Al2O3 in R3m, rhombohedral, under an applied pressure of 7.5 GPa by GGA-PBEsol → enthalpy relative to the C2/m phase 56.02 meV/atom